Lu<sub>8</sub>Si<sub>5</sub>C [I-4], in the unit cell of Sc<sub>8</sub>Si<sub>5</sub>C / HSE / calculated band gap: 0.00 eV
PtS<sub>2</sub>Cl<sub>2</sub> [C2/m], uniaxial strain ∥ [010]: +2.4% / rVV10 / atomic volume: 21.5 Å3/atom
Ti6In2ON [Fm-3m] / WC (remark: doubtful: the smearing may have much effect on the result) / maximum site-projected spin moment: 0.000 Bohr magnetons
ZrHf<sub>2</sub>C<sub>2</sub> [R-3m] / HSE / density of states within about 0.2 eV of the Fermi energy: 0.408 states/eV per atom
NbTiSe<sub>4</sub> [P-3m1] / HSE06+D3(BJ) / atomic volume: 20.0 Å3/atom
YTeO [Cmce] / HSE (remark: without LO-TO splitting) / maximum zone-center phonon frequency (no LO-TO splitting): 476 cm⁻¹
MoWNbSi<sub>6</sub> [Fmm2] / GGA-PBEsol (remark: without LO-TO splitting) / maximum zone-center phonon frequency (no LO-TO splitting): 413 cm⁻¹
Ca<sub>2</sub>SiSe<sub>2</sub>S<sub>2</sub> [Cc] / EV93 / average electron effective mass: 0.68 m_0
Mg2NiCu3 [R-3m] / optB88-vdW / density of states within about 0.2 eV of the Fermi energy: 0.344 states/eV per atom
AgScBaS<sub>2</sub>Te [Cmcm] / r²SCAN / atomic volume: 26.9 Å3/atom
ZnHg<sub>3</sub>SeTe<sub>3</sub> [Pmm2] / HISS / calculated band gap: 0.66 eV
SrCaAg2Au2Si4 [C222] / GGA-PBEsol / bulk modulus B: 96 GPa
HfTiPb<sub>2</sub>O<sub>6</sub> [P4mm] / mBEEF (remark: doubtful: it relaxed to a cell whose proportions differ from the given one's by over 8%) / atomic volume: 14.1 Å3/atom
InCr<sub>2</sub>B<sub>2</sub> [Cmmm], +4.5% axial strain along [010] at fixed cross-section / AM05 / density of states within about 0.2 eV of the Fermi energy: 0.743 states/eV per atom
ZnCsSbBr<sub>6</sub> [P312] / GGA-PBEsol / orientationally averaged electronic relative permittivity ε<sub>r</sub>,∞: 3.736 / mean long-wavelength refractive index: 1.933 / birefringence Δn (n<sub>e</sub> − n<sub>o</sub>): -0.292
GaCl<sub>3</sub> [P-1] / r2SCAN+D3(BJ) / calculated density: 2.526 g/cc / mean NN distance: 2.160 Å / d<sub>max</sub> from Ga to its first coordination shell: 2.304 Å; vs expt.: density = 2.47 g/cm³ (triclinic)
Li2RbPSeS3 [Cm] / r2SCAN+D4 / E<sub>f</sub>: -1.11 eV atom⁻¹
MgCd2HgTe4 [I-42m] / GGA-PBEsol (remark: doubtful) / orientationally averaged electronic relative permittivity ε<sub>r</sub>,∞: 8.991 / mean κ<sub>lat</sub> (T = 300 K): 1.902 W/m·K / phonon thermal conductivity κ<sub>ph</sub> in the plane normal to c at room temperature: 1.962 W/m·K / phonon thermal conductivity along the c-axis at room temperature: 1.782 W/m·K / isotopically pure lattice thermal conductivity κ<sub>pure</sub> at room temperature, averaged over x, y and z: 1.912 W/m·K / mean long-wavelength refractive index: 2.998
Nb<sub>2</sub>TiBaO<sub>8</sub> [P-3m1] / PET-OMAD-S (machine-learned potential) / atomic volume: 16.8 Å3/atom
NiPd [R-3m] / r2SCAN+rVV10 / density of states within about 0.4 eV of the Fermi energy: 0.687 states/eV per atom / DOS spin polarization near E<sub>F</sub>: -53.43 % / maximum site-projected spin moment: 1.024 Bohr magnetons
Au<sub>2</sub>Sr<sub>2</sub>AsPO<sub>8</sub> [Amm2] / r2SCAN+D3(BJ) / directionally averaged hole effective mass (harmonic mean): 1.192 m_0 / highest Gamma-point phonon wavenumber of the calculated cell: 1021 cm⁻¹
WMoNaK<sub>3</sub>O<sub>8</sub> [P3m1] / MACE-MPA-0 (machine-learned potential) / highest Gamma-point phonon wavenumber of the calculated cell: 885.6 cm⁻¹
IBr [Cmcm], in the unit cell of ICl / PET-OMat-S+D3(BJ) (machine-learned potential) (remark: doubtful: it relaxed to a cell whose proportions differ from the given one's by over 8%) / lowest zone-center optical phonon frequency (negative if imaginary): 44.48 cm⁻¹
LaTe<sub>2</sub> [C2/m], uniaxial strain ∥ [100]: +0.75% / GGA-PBEsol (remark: doubtful) / orientationally averaged electronic relative permittivity ε<sub>r</sub>,∞: 14.41 / mean long-wavelength refractive index: 3.797
LuCuGe [P63/mmc] / PBEsol+D3(BJ) (remark: doubtful: it includes the strain energy of another functional's geometry) / E<sub>f</sub>: -0.68 eV atom⁻¹
AuAlSr<sub>2</sub> [Amm2] / r²SCAN / density of states within about 0.2 eV of the Fermi energy: 0.729 states/eV per atom / Fermi velocity averaged over the Fermi surface: 4.088 10⁵ m/s / Drude plasma energy ħω_p averaged over directions: 3.804 eV / mean ρ<sub>0</sub> × λ over crystal directions: 18.69 10⁻¹⁶ Ω m²
Al<sub>2</sub>Rh<sub>3</sub>Fe [P4/mmm], uniaxial strain ∥ [100]: -1.5% / optPBE-vdW / net spin moment: 0.67 μ_B/atom
LiNaSeO<sub>4</sub> [F-43m] / r²SCAN / E<sub>f</sub>: -1.37 eV atom⁻¹
Zn<sub>6</sub>PtCu<sub>3</sub>Mg<sub>2</sub> [Imm2] / GGA-PBEsol (remark: doubtful) / mixing energy relative to MgPt<sub>2</sub>Zn<sub>3</sub> and MgCu<sub>2</sub>Zn<sub>3</sub> in the P6/mmm structure: -9.197 meV per atom
Ga<sub>2</sub>InGe [Pmmm] / HSE12 (remark: doubtful: the k-mesh, or the interpolation on it, may be too coarse) / density of states within about 0.2 eV of the Fermi energy: 0.373 states/eV per atom / Fermi velocity averaged over the Fermi surface: 9.338 10⁵ m/s
full-Heusler SnPd<sub>2</sub>Hf / r²SCAN (remark: without LO-TO splitting) / maximum zone-center phonon frequency (no LO-TO splitting): 144 cm⁻¹
HfRb<sub>2</sub>IBr<sub>5</sub> [I4mm] / r²SCAN / calculated density: 4.446 g/cc / mean NN distance: 2.911 Å / lattice parameter a: 7.674 Å / length of lattice vector c: 11.11 Å / mean radius of the first coordination shell around the iodine site: 2.872 Å